First-principles data

MgZn$_2$O$_3$ in P$\bar{3}$m1 / PBE0 (remark: doubtful: it includes the strain energy of another functional's geometry) / relative total energy (Imm2 phase taken as zero) 42.43 meV per atom